Calculated properties

compound, symmetry, system, theory, remark, result
gas-phase DI process e⁻ + PH2(SiH3) → 2e⁻ + PH2⁺ + SiH3, -, -, PBE0-D3(BJ)//ωB97X-D3(BJ), not checked against measurements, thermochemical threshold energy at 0 K 12.94 eV
MoO2Br2 + Al → MoO2Br + AlBr reaction with all species adsorbed on Mo(321), -, -, optB88-vdW//rev-vdW-DF2, this method puts whole depositions too far uphill, reaction energy (each species adsorbed separately) -0.18 eV
monoclinic HfO2, -, "complex of C replacing O and a H interstitial defect, 3-fold Hf-coordinated O site, mean distance 2.08 Å, total magnetic moment 0 μB for q = +3 and 1 μB for q = +2, metastable configuration for q = +3", DD-r²SCAN, it has rearranged away from the named sites; one charge is never the lowest (negative U); the host also self-traps holes; such values missed their lab check, vertical emission energy if radiative (hole capture at charge +2) 0.53 eV
outward hopping of O at the Si termination of NiSi2(111), -, "2.0 O atoms/nm², from the most stable subsurface site within 2.58 Å of the surface to the most stable surface site", r²SCAN+rVV10 on rescaled rev-vdW-DF2 geometries, not checked against measurements, overall barrier (without zero-point energy) 1.17 eV
amorphous gallium zinc oxide with an atomic Ga:Zn ratio of 5:1, -, "Zn atom (neighbours O at 1.94, 1.94, 2.07 and 2.20 Å; nearest metal Ga at 3.12 Å; 2.19 Å from the defect) at an O vacancy (charge +1; the missing O was bonded to 3 Ga and 1 Zn; nearest metals Ga at 1.6 Å, Zn at 2.2 Å, Ga at 2.5 Å, Ga at 2.5 Å and Ga at 3.2 Å)", r²SCAN, a learned potential made the glass; this form is never the stable one in HSE06, net s spin on the atom (in its PAW sphere) 0.002 electrons; net p spin on the atom (in its PAW sphere) 0.002 electrons; net d spin on the atom (in its PAW sphere) 0.006 electrons
H interstitial defect in a low-density amorphous InGaZnO4 network (4.75 g cm⁻³), -, site-averaged (3 sites) with 1 In + 1 Zn in the surrounding shell, HSE06, a learned potential made the glass; not checked against measurements; in r2SCAN it would probably ionise first at some sites, "lowest single-hop barrier (charge -1, H moves among the metals) 0.56 eV"
L12 Al3Sc, Pm-3m, r2SCAN-optimized geometry, LAK, -, mean Fermi velocity 9.73 ×10⁵ m/s
"clean strained Ge(001)-(2×1), ε∥ = +1.5%", -, "reaction Si2H6(g) → SiH3* + SiH3* (dissociative adsorption; the two halves go to facing atoms of two dimer rows) at whichever two nearby dimer atoms give the lowest path (bare Ge and bare Ge), surface cell area 2.64 nm²", rev-vdW-DF2//r²SCAN+rVV10, r2SCAN+rVV10 missed its lab check on barriers; a lower path may exist; other bonds change too; the product isn't quite the equation's, reverse barrier 0.28 eV
gas-phase dissociation Te(SMe)2 → Te(SMe) + SMe, -, -, B2GP-PLYP-D3(BJ)//ωB97X-D3(BJ), not checked against measurements, bond dissociation energy at 0 K 2.11 eV
gas-phase reaction ZnH(NEtMe) → ZnH + NEtMe, -, -, a collision-limit estimate on PBE0-D3(BJ), not checked against measurements, log10 of an upper bound on the high-pressure rate constant in s⁻¹ (200 °C) -12.5; log10 of an upper bound on the high-pressure rate constant in s⁻¹ (300 °C) -7.2; log10 of an upper bound on the high-pressure rate constant in s⁻¹ (400 °C) -3.5
diamond cubic Si, Fd-3m, "complex of B at a substitutional site and Se at a substitutional site, charge +1, atom: Si with 3 Si at 2.35 to 2.36 Å and 1 Se at 2.50 Å, 2.5 Å from the defect", r²SCAN ΔSCF, "such values missed their lab check; one k-point can split like atoms by about 0.3 eV; the frozen core may make Si's shifts 10 to 20% too large; less sure, as charge may have moved towards the hole", core-level Si 2p binding-energy shift (relative to the perfect crystal) 1.14 eV; final-state (screening) part of the Si 2p shift (relative to the perfect crystal) -0.06 eV
a free-standing (110) film of 8 cation layers cut from polar orthorhombic (Pca21) ZrO2, -, "polar axis c, with 1 × (O replaced by NH) on each face per 37 Å² cell", one-shot HSE06 on r²SCAN+rVV10 orbitals and geometries, not checked against measurements; sensitive to the arrangement of H; the k-mesh can miss a band edge, ionisation energy (mean of both faces) 6.11 eV; electron affinity (mean of both faces) 1.28 eV; computed band gap (counting any surface states) 4.8 eV
"*N2H4 → *NH2NH + *H on NH*-precovered Rh(111), 7.9 NH* nm⁻²", -, 1.01 nm² surface supercell, harmonic transition-state theory on RPBE//rev-vdW-DF2, "the layer rearranges into a higher form than its reference, and a lower one may exist", "log10 of the backward rate constant in s⁻¹ (300 °C, per site at unit coverages) 12.3; log10 of the reaction probability per collision from the gas (300 °C, if the layer doesn't block it) -18.4"
MoF6 on clean TiN(100), -, 0.86 intact molecules per nm², RPA@PBEsol//r²SCAN+rVV10, not checked against measurements, adsorption energy (negative if bound) -4.68 eV
2H-AlN, -, "W interstitial defect, ground-state configuration along the migration path", HSE06, the supercell may bias an open shell's anisotropy; not checked against measurements, "lowest principal value of the elastic dipole (positive if it expands the crystal) (charge +2, Fermi level at the valence band top) 12.0 eV; middle principal value of the elastic dipole (positive if it expands the crystal) (charge +2, Fermi level at the valence band top) 22.0 eV; highest principal value of the elastic dipole (positive if it expands the crystal) (charge +2, Fermi level at the valence band top) 27.3 eV"
B(NH2)(OH)-NHB(NH2)2 in water, -, prior to attack on the bond marked by the dash, ωB97M-V/SMD//B3LYP-D4, -, B-N Wiberg bond order (bond to the leaving group) 1.01; intrinsic atomic orbital charge on the central B 0.83 e; intrinsic atomic orbital charge on the leaving N -0.87 e; HOMO energy -9.038 eV; LUMO energy (may be a diffuse state) 0.592 eV
otherwise clean 2×1-reconstructed Si(001) with one P atom at the closest like top site that shares no bond with the site, -, "reaction PH2* → PH* + H* (decomposition of an adsorbed fragment; the group's H moves to a surface Si atom that is two bonds from its site, and its P atom bonds to a surface Si atom that is bonded to its site) at the two atoms of one dimer (Si-PH2 and Si-H), surface cell area 2.36 nm²", transition-state theory on r²SCAN+rVV10, this method missed its lab check on barriers; a bare dimer is flat rather than buckled in some state; a structure isn't fully relaxed; its electronic state is in doubt, log10 of the rate constant of crossing the barrier in s⁻¹ (400 °C) 6.6; log10 of the rate constant of crossing the barrier in s⁻¹ (600 °C) 8.0; log10 of the rate constant of crossing the barrier in s⁻¹ (800 °C) 8.8; log10 of the rate constant of crossing the barrier in s⁻¹ (1000 °C) 9.4
gas-phase ion-pair formation e⁻ + HfCpMe → HfMe⁺ + Cp⁻ + e⁻, -, -, CCSD(T)//ωB97X-D3(BJ), not checked against measurements, thermochemical threshold energy at 0 K 9.00 eV
[010] symmetric tilt grain boundary with (103) boundary plane in C11b MoSi2, -, -, RPBE, not checked against measurements, work of separation 3.44 J/m²
clean Co(0001) surface, -, "reaction Ru(tmm)(CO)3 → C7H5O3Ru* + H* (by C-H scission; Ru(tmm)(CO)3 = tricarbonyl(trimethylenemethane)ruthenium) at a full inhibitor layer of ethanol (bound by EtOH → C2H5O* + ½ H2; 5.4 per nm²), at a gas pressure of 10 Pa, in a 1.47 nm² simulation cell", transition-state theory on r²SCAN+rVV10, "not checked against measurements; an unconfirmed saddle; the inhibitors move aside, over an unknown barrier; with estimated vibrations", Arrhenius activation energy of the reaction from the adsorbed state (250 °C) 1.20 eV; log10 of the prefactor of the reaction from the adsorbed state in s⁻¹ (250 °C) 12.2; log10 of the rate constant of the reaction from the adsorbed state in s⁻¹ (250 °C) 0.7; log10 of the reverse rate constant in s⁻¹ (250 °C) 11.7; log10 of the reaction probability per collision (250 °C) -14.2
"Ga/Ta co-substituted Pca2₁ ZrO2 (Ga on 3.12% of cation sites, Ta on 3.12% of cation sites)", -, "σ = 0, Zr30GaTaO64 SQS (one configuration), homogeneous P reversal through P4_2/nmc", r²SCAN+rVV10, not checked against measurements, "switching barrier 30.0 meV per formula unit; energy of the reversed state relative to the start, with the dopants left in place 0.3 meV per formula unit; spontaneous polarization (half the charge switched along c) 51.3 μC/cm²"
IrAl, Pm-3m, "copper on an aluminum site at an antiphase domain boundary lying on (110), R = 1/2[1-11], after in-plane sliding away from the ideal structure", r²SCAN, -, Bader charge of Cu (on the site nearest the fault plane) 0.20 e; distance from Cu to its nearest atom (on the site nearest the fault plane) 2.581 Å; Bader charge of Cu (far from the fault) 0.29 e; distance from Cu to its nearest atom (far from the fault) 2.616 Å; relaxation volume (far from the fault) -1.9 Å³
gaseous Ir(hfac)(cod), -, "name: (1,5-cyclooctadiene)(hexafluoroacetylacetonato)iridium", ωB97X-D3(BJ), -, Ir-O distance (center to ligand) 2.074 Å; shortest Ir-C distance (center to ligand) 2.084 Å; longest Ir-C distance (center to ligand) 2.097 Å; O-Ir-O angle 90 degrees; O-Ir-cod angle 135 degrees
gaseous Si(NiPr2), -, name: (diisopropylamido)silicon, r²SCAN-D4//ωB97X-D3(BJ), not checked against measurements, vertical ionization energy 6.35 eV; adiabatic ionization energy 5.95 eV